Formula  Case  Functional  Remark  Shortest interfacial O-Cu bond, adsorbate O to substrate Cu [Å]  Largest change in d(P–O) from the free to the adsorbed molecule [Å]  Largest change in d(P–Cl) from the free to the adsorbed molecule [Å]
POCl3 on the bare copper (111) surface  coverage 1.14 per nm², intact  r2SCAN+rVV10  at best metastable, as a reacted form is lower in r2SCAN+rVV10  2.20  0.016  -0.010